| Compound | Symmetry | Theory | Remark | Total magnetic moment per atom [Bohr magnetons per atom] |
|---|---|---|---|---|
| cubic Ba₄ZnMo₃O₁₂ | Im-3m, cubic | r2SCAN | the magnetic order is undecided | 0.06 |
| K4PbGe3 | P-43n | r2SCAN | - | 0.00 |
| monoclinic Si₄P₄SeS | Cm, monoclinic | r2SCAN | - | 0.00 |
| monoclinic Sc₂MoO₆ | P2/c, monoclinic | r²SCAN+U | - | 0.00 |
| monoclinic K₂SnSi₃O₉·H₂O | P2₁/c, monoclinic | r2SCAN | - | 0.00 |
| triclinic Ca₉Hg₁₁O₂₀ | P-1, triclinic | r²SCAN0 | - | 0.00 |
| rhombohedral NaBiTeSe | R3m, rhombohedral | r2SCAN | - | 0.00 |
| zinc orthosilicate-II | - | HSE06 | - | 0.00 |
| orthorhombic CsBiSb | Fmmm, orthorhombic | r²SCAN+rVV10 | - | 0.00 |
| cubic Sc₈O₇ | Fm-3m, cubic | r2SCAN | - | 0.00 |
| rhombohedral magnesium indium selenide | R-3m, rhombohedral | r²SCAN+rVV10 | - | 0.00 |
| tetragonal ordered PtHg₀.₅Cd₀.₅ | I4/mmm, tetragonal | r2SCAN | - | 0.00 |